Within r2SCAN meta-GGA, Sr2Pd6Sb (C2/m) is found to have an average Sr Bader charge of 1.38 e, an average Pd Bader charge of -0.50 e and an average Sb Bader charge of 0.22 e.
InGaF6 (R-3) was studied in r2SCAN meta-GGA, where its effective mass of holes in the a–b plane equals 6.8 m_0 and its hole eff. mass (c direction) equals 7.2 m_0.